transition-state theory with Eckart tunneling on ωB97M-V//ωB97X-D3(BJ) gives gas-phase oxidative addition of PH3 at Rh(C2H4)2(acac) to form RhH(C2H4)2(acac)(PH2) (acac: acetylacetonate) (remark: this method missed its lab check on rates; may be far slower at low pressure) a decadic logarithm of the fraction of reactive collisions in the infinite-pressure limit at 100 °C of -12.8, a decadic logarithm of the fraction of reactive collisions in the infinite-pressure limit at 200 °C of -11.1, a decadic logarithm of the fraction of reactive collisions in the infinite-pressure limit at 300 °C of -9.9 and a decadic logarithm of the fraction of reactive collisions in the infinite-pressure limit at 400 °C of -9.0. transition-state theory with Eckart tunneling on ωB97M-V//ωB97X-D3(BJ) gives the gas-phase reaction MoO2(acac)2 + cyclo[NHSiH2NHSiH2] → MoO(cyclo[NSiH2NHSiH2])(acac)2(OH) (second reactant: a molecular model of a silazane ring of two Si; surface modeled: silicon nitride; acac: acetylacetonate) (remark: not checked against measurements; a structure keeps a stray imaginary mode) a decadic logarithm of the fraction of reactive collisions in the infinite-pressure limit at 100 °C of -23.8, a decadic logarithm of the fraction of reactive collisions in the infinite-pressure limit at 200 °C of -20.4, a decadic logarithm of the fraction of reactive collisions in the infinite-pressure limit at 300 °C of -18.1 and a decadic logarithm of the fraction of reactive collisions in the infinite-pressure limit at 400 °C of -16.5.